LDA gives NiBiNO (P4/nmm) (at 12 GPa) a calculated electronic band gap of 0.00 eV.
LDA predicts that cubic BaNbO₃ (under 2 GPa) has a calculated electronic band gap of 0.00 eV.
HSE06 gives CsNaBr2 (P4/nmm) (+0.75% biaxial strain in the (001) plane) a calculated direct band gap of 5.213 eV, a strain energy per atom of 0.350 meV/atom and a mean in-plane stress σ_∥ (positive = tensile) of 0.233 GPa.
MACE-MPA-0 (machine-learned potential) predicts that TaVSi₆C₈ (No. 6) has a mean atomic volume of 11.1 A^3/atom.
PET-OMat-S (machine-learned potential) gives Ta3CoAu2Zn6 (Cmmm) (remark: not the ground state) a G_VRH of 50.30 GPa, a polycrystalline Young's modulus (Hill) of 134.3 GPa, an isotropic Poisson ratio (VRH) of 0.335, a v_L (polycrystal) of 4.046 km/s, a transverse acoustic velocity v_T in polycrystalline form of 2.017 km/s and an elastic Debye temperature θ_D of 270.0 K.
LAK predicts that Mg4Pd3Cu (R-3m) has a density of states within about 0.2 eV of the Fermi energy of 0.339 states/eV per atom.
PBEsol gives CsNa₂PSe₄ (No. 121) (remark: without LO-TO splitting) a top zone-centre optical mode of 417 cm-1.
r2SCAN predicts that YScS (P4/nmm) has a density of states within about 0.2 eV of the Fermi energy of 0.678 states/eV per atom, a G_VRH of 57.71 GPa, a polycrystalline Young's modulus (Hill) of 140.1 GPa, a stiffness matrix element C11 of 148.4 GPa, a stiffness matrix element C12 of 66.25 GPa and a stiffness matrix element C13 of 39.18 GPa.